Computed values

Task: estimate the HSE06 hybrid DFT result for Pb3STe2 in Immm (+3% biaxial strain in the (010) plane).
Answer: longest center-to-vertex distance in the Pb coordination polyhedron 3.374 Å and lattice strain perpendicular to the (010) planes -0.501 %